Calculated properties

OH-terminated a-WO3 (4.1 OH/nm²) as a model for tungsten native oxide, reaction Ru(EtCp)2 → C14H17Ru* + H* (by C-H scission; Ru(EtCp)2 = bis(ethylcyclopentadienyl)ruthenium), 1.46 nm² supercell, gas pressure 10 Pa | transition-state theory on optB88-vdW//r2SCAN+rVV10 (remark: r2SCAN+rVV10 missed its lab check on sticking probabilities; a by-product's leaving isn't counted; a higher saddle may lie on the way; an unconfirmed saddle; an upper limit; one patch of a glass that a learned potential made; the product can fall back, so it assumes a further step that takes 1 s; with estimated vibrations) | log10 of the net rate per site in s⁻¹, ignoring competing reactions (150 °C) -17.8 | log10 of the net rate per site in s⁻¹, ignoring competing reactions (250 °C) -16.4 | log10 of the net rate per site in s⁻¹, ignoring competing reactions (350 °C) -16.0 | log10 of the net rate per site in s⁻¹, ignoring competing reactions (450 °C) -15.8
β-gallia (C2/m, no. 12), nearest-neighbor H_{i}–Vac_{Ga} pair, charge -1, spin 1/2, on the Ga site with 4 O at a mean 1.84 Å, about Cs symmetry, nucleus: O with 4 Ga at 1.87 to 2.09 Å, 2.74 Å from the atom with the most spin, mean of 2 alike | hybrid DFT (HSE06) | isotropic ¹⁷O hyperfine coupling a -4.28 MHz | axial ¹⁷O hyperfine coupling b (A∥ = a + 2b) -4.79 MHz | quadrupole coupling eQVzz/h of ¹⁷O -2.32 MHz | field-gradient asymmetry η 0.38 | net spin on the atom (in its Voronoi cell) 0.024 electrons | net s spin on the atom (in its PAW sphere) 0.001 electrons
a shorted capacitor of tetragonal (P4mm) PbTiO3 (001) between Pt(001) electrodes, 9 cation planes thick, ending in PbO, fcc Pt strained to fit the film, abrupt single-domain model | r2SCAN+rVV10 (remark: not checked against measurements; the film is so thin that its interfaces distort its middle) | out-of-plane electric field in the film (negative if it opposes the polarization) -1.6 MV/cm
bare monoclinic HfO2(001), ordered monolayer of the phosphonic acid C8H19O3P (R-PO(OH)2 → RPO3H* + H*, R = octyl, H* on a surface anion), 2.53 molecules per nm², 2 per cell | r2SCAN+rVV10 on rev-vdW-DF2 geometries (remark: not checked against measurements; protons moved, so the layer isn't quite the equation's product; includes a rearrangement of the surface) | reaction energy per molecule (from the uncoated surface and the gas, negative if favourable) -4.79 eV
reaction Mo((CH3)3CN)(N(CH3)2)2* → Mo(N(CH3)2)2* + (CH3)3CN* on Si-terminated Mo3Si(110) | optB88-vdW//rev-vdW-DF2 (remark: this method puts whole depositions too far uphill) | reaction energy (each species adsorbed separately) -0.59 eV
amorphous indium gallium zinc oxide with an atomic ratio of In:Ga:Zn = 4:1:1, Zn atom (bonded to 4 O; 2.18 Å from the defect) at interstitial H (charge +1; as a hydroxyl; nearest metals Zn at 2.2 Å, Zn at 2.3 Å, In at 2.7 Å, In at 2.7 Å and In at 2.8 Å) | LAK on r2SCAN geometries (remark: such values missed their lab check; a learned potential made the glass; includes a lasting rearrangement of the glass) | quadrupole coupling C_Q of ⁶⁷Zn 18.5 MHz
gaseous SnI2, name: tin diiodide | ωB97M-V without VV10//ωB97X-D3(BJ) (remark: not checked against measurements) | mean static electronic polarizability 17.4 Å³
Cu (111), bare, reaction Hf(NMe2)4 → C8H23HfN4* + H* (by C-H scission; Hf(NMe2)4 = tetrakis(dimethylamido)hafnium) at a full inhibitor layer of CF3COOH (bound by CF3COOH → C2O2F3* + ½ H2; 6.1 per nm²), cell footprint 1.48 nm² | r2SCAN+rVV10 (remark: a surface atom is drawn up, over an unknown barrier; an unconfirmed saddle; the inhibitors move aside, over an unknown barrier) | Bader charge of the reacting Cu atom at the transition state 0.34 e | Bader charge of the reacting C atom at the transition state 0.57 e | Bader charge of the reacting H atom at the transition state -0.19 e
the reaction H2O* + Cl* → HCl* + OH* on Ni-terminated δ-Ni2Si(100) (axes b < a < c) | harmonic transition-state theory on rev-vdW-DF2 (remark: this method missed its lab check on barriers; a lower minimum lies just before the saddle) | log10 of the forward rate constant in s⁻¹ (200 °C, per site at unit coverages) 5.3 | log10 of the forward rate constant in s⁻¹ (300 °C, per site at unit coverages) 6.7 | log10 of the forward rate constant in s⁻¹ (400 °C, per site at unit coverages) 7.4
Mo atom inserted into amorphous SiBCN containing 8% H, net charge 0, mean of the cells | r2SCAN+rVV10 on r2SCAN geometries (remark: not checked against measurements; the glass is a bond-switching model; the guest binds to a flaw of the glass in some cells; a lower path may be missing; an electronic state is unsure) | barrier to migrate 10 Å from its lowest site 4.77 eV
free pair of neutral zirconium atoms, lowest-energy electronic solution found, vs. two non-interacting atoms | scalar-relativistic Hartree-Fock (remark: not checked against measurements) | interaction energy (1.4 Å apart) 35.20 eV | interaction energy (1.5 Å apart) 22.47 eV | interaction energy (1.6 Å apart) 14.20 eV | interaction energy (1.8 Å apart) 5.518 eV | interaction energy (2 Å apart) 2.193 eV | interaction energy (2.2 Å apart) 1.193 eV
wurtzite gallium(III) nitride (P63mc, no. 186), nearest-neighbor H_{i}–As_{N} pair, total magnetic moment 1 μB for q = 0 and 0 μB for q = -1, metastable configuration at q = 0 | DD-r2SCAN (remark: one charge is never the lowest (negative U); such values missed their lab check) | emission width at 0 K (electron capture at charge 0) 0.54 eV | emission width at 0 K (hole capture at charge -1) 0.34 eV
HCOOH(ad) → CHOH(ad) + O(ad) on EtCp/Ru(0001) (EtCp precoverage 1.9 × 10¹⁴ cm⁻²), 1.59 nm² of surface per periodic cell | r2SCAN+rVV10//rev-vdW-DF2 (remark: the same calculation in rev-vdW-DF2 missed its lab check on clean surfaces' barriers; an adsorbed state may be short-lived) | reverse activation barrier from the separately adsorbed products 1.36 eV
Al single atom on pristine 1H-phase WSe2 monolayer, free-standing, adsorption site, 81-atom periodic sheet | r2SCAN+rVV10 (remark: the spin state depends on the k-mesh) | highest filled level relative to the vacuum (on the atom's side) -3.59 eV | lowest empty level relative to the vacuum (on the atom's side) -3.51 eV
clean (111) surface of copper in comparison with amorphous SiO2 bearing 4.1 OH per square nanometer, initial uptake of MoCl5 after the inhibitor 3-hexyne (100 Pa; a full layer wherever it stays), precursor partial pressure 10 Pa | transition-state theory on rev-vdW-DF2//r2SCAN+rVV10 (no better than guessing on published processes) (remark: this method missed its lab check on sticking probabilities; first steps on ideal surfaces, not a film's selectivity; one patch of a glass that a learned potential made; the slab has a lower form; this approach missed its lab check on selectivity; uptake on Cu(111) is rough; uptake on SiO2 may be too low) | log10 of the uptake rate on Cu(111) over that on SiO2 (400 °C) 2.5 | log10 of the uptake rate on Cu(111) over that on SiO2 (550 °C) 1.9
aqueous conversion of [Sn(C2H3O2)(OH)3(H2O)2] (distorted octahedral, singlet, ligand bound by 1 carboxyl O) to [Sn(C2H3O2)(OH)3(H2O)] (octahedral, singlet, ligand bound by 2 carboxyl O), balanced by liquid water; ligand, in any protonation state: acetate | r2SCAN-D4/SMD//B3LYP-D4 with no outer waters (remark: not checked against measurements) | standard Gibbs energy change at 25 °C -7.7 kJ/mol
Cu2O(100) with 5.6 bridging OH per nm² (a model of copper's native oxide), butanal adsorbed, 1.43 nm² cell, gas at 10 Pa | transition-state theory on HSE06-D3(BJ)//r2SCAN+rVV10 (remark: not checked against measurements) | log10 of the equilibrium fractional coverage by the intact molecule, ignoring reactions (250 °C) -6.2
MoBr* + H* → Mo* + HBr* on Mo(111) | rev-vdW-DF2 (remark: this method missed its lab check; probably too high; no saddle, and the path may rise further; the top lies below the separated reactants or products) | energy of the proposed path's top above the separately adsorbed reactants 2.26 eV
gaseous WCl2(OH), name: dichloro(hydroxo)tungsten | PBE0-D3(BJ)//ωB97X-D3(BJ) (remark: not checked against measurements) | vertical ionization energy 8.25 eV | vertical electron affinity 1.03 eV
the gas-phase dissociation HfI4⁺ → HfI3 + I⁺ | ωB97M-V//ωB97X-D3(BJ) (remark: not checked against measurements; includes a large, rough spin-orbit shift) | dissociation energy at 0 K 4.55 eV
A-lanthanum(III) oxide, Ni_{La} | hybrid DFT (HSE06) (remark: a further charge may be stable; the carriers may be the host's own; a charge may not be stable; this method missed its lab check) | highest stable charge 3 e
alpha-quartz silicon dioxide, nearest-neighbor H_{i}–Vac_{Si} pair, charge -2, spin 1/2, about C1 symmetry, nucleus: Si with 4 O at 1.58 to 1.64 Å, 3.71 Å from the atom with the most spin | DD-PBE0 on HSE06 geometries | net spin on the atom (in its Voronoi cell) 0.004 electrons
titanium interstitial in amorphous Cu50Ta50, relaxation started from the biggest holes in the network, averaged over sites | RPBE on r2SCAN geometries (remark: not checked against measurements; a learned potential made the glass; some hops end in hardly any well) | solution energy at the easiest hop's saddle (against bulk Ti) 1.69 eV
gaseous Cu(PMe3)⁺, singlet, cation of: (trimethylphosphine)copper | ωB97X-D3(BJ) | zero-point energy 3.149 eV
3C-silicon carbide (F-43m, no. 216), Sr_{Si}, 1 × 10^20 defects per cm^3, each with charge +2 and 2 unpaired electrons, no phonon scattering by free carriers | PBEsol (partly with r2SCAN force constants) + T-matrix and Boltzmann transport (remark: the same calculation in r2SCAN missed its lab check on dopants that give free carriers; the defect's scattering is probably a little low; leaves out scattering by the defect's spin or reorientation; may not be converged in the phonon mesh; from a small supercell, whose images affect the defect strongly) | lattice thermal conductivity at 300 K (free paths limited by boundaries to 20 nm) 27.4 W/(m K) | lattice thermal conductivity at 300 K (free paths limited by boundaries to 100 nm) 56.7 W/(m K) | lattice thermal conductivity at 300 K (free paths limited by boundaries to 1000 nm) 85.3 W/(m K)
bare Cu(111) versus amorphous Si3N4 with 4.3 F and 4.3 NH per nm², initial uptake of HfCl4 with no inhibitor, precursor partial pressure 10 Pa | transition-state theory on r2SCAN+rVV10 (no better than guessing on published processes) (remark: this method missed its lab check on sticking probabilities; first steps on ideal surfaces, not a film's selectivity; one patch of a glass that a learned potential made; the limits are for a further step that takes 1 s or no time; the slab has a lower form; this approach missed its lab check on selectivity) | lower limit of log10 of the uptake rate on Cu(111) over that on fluorinated Si3N4 (150 °C) 3.4 | lower limit of log10 of the uptake rate on Cu(111) over that on fluorinated Si3N4 (250 °C) 0.4 | lower limit of log10 of the uptake rate on Cu(111) over that on fluorinated Si3N4 (350 °C) -1.6 | upper limit of log10 of the uptake rate on Cu(111) over that on fluorinated Si3N4 (150 °C) 6.4 | upper limit of log10 of the uptake rate on Cu(111) over that on fluorinated Si3N4 (250 °C) 5.9 | upper limit of log10 of the uptake rate on Cu(111) over that on fluorinated Si3N4 (350 °C) 5.6
gaseous AlMe(NMe3), name: methyl(trimethylamine)aluminium | ωB97X-D3(BJ) | Al-C distance (center to ligand) 2.015 Å | Al-N distance 2.244 Å | C-Al-N angle 93 degrees
InGaZnO4 in a low-density amorphous state at 4.75 g/cm³, In atom (bonded to 5 O; 3.86 Å from the defect) at interstitial H (charge -1; as a hydroxyl; nearest metals Ga at 2.3 Å, Zn at 2.4 Å, In at 2.6 Å, Zn at 2.9 Å and In at 3.0 Å) | HSE06 on r2SCAN geometries (remark: such values missed their lab check, which had only other elements; a learned potential made the glass; metals trap two of the electrons, and in HSE06 such forms are almost never as stable as charge +1; the sign means little, as η is near 1) | quadrupole coupling C_Q of ¹¹⁵In 210 MHz
2-atom Ag cluster on CH3-covered Si(111) with full coverage of one CH3 on each top-layer Si atom, most stable 3D or vertical isomer | r2SCAN+rVV10 (remark: may include a change of the surface itself) | shortest Ag-Ag distance within the cluster 2.53 Å | shortest distance to a surface H atom 2.23 Å | net Bader charge on the cluster -0.03 e | net Hirshfeld spin moment on the cluster 0.0 μB | adhesion energy against the free cluster frozen in this shape (positive if bound) 0.46 eV
titanium disilicide (Fddd, no. 70), random distribution of B on the Si sublattice, 2.9 defects per 100 lattice sites, i.e. 4% of the Si sublattice | DFT (PBEsol) | root-mean-square displacement of the atoms from their lattice sites 0.09 Å | largest principal strain against the perfect crystal at equal volume (in any cell, uncertain by up to 2 points) 0.2 %
vacant O site in amorphous In–Ga oxide (In:Ga = 3:1) | DD-PBE0 + transition-state theory with r2SCAN prefactors (remark: a learned potential made the glass; not checked against measurements) | standard deviation over samples of the activation energy of the defect's diffusivity (charge +2, 100 to 400 °C) 0.21 eV
isolated neutral Cu–Sb atom pair, lowest-energy electronic solution found | scalar-relativistic r2SCAN | highest occupied orbital energy (0.7 Å apart) -7.25 eV | highest occupied orbital energy (0.8 Å apart) -7.24 eV | highest occupied orbital energy (0.9 Å apart) -6.73 eV | highest occupied orbital energy (1 Å apart) -5.78 eV | highest occupied orbital energy (1.1 Å apart) -5.55 eV | highest occupied orbital energy (1.2 Å apart) -5.19 eV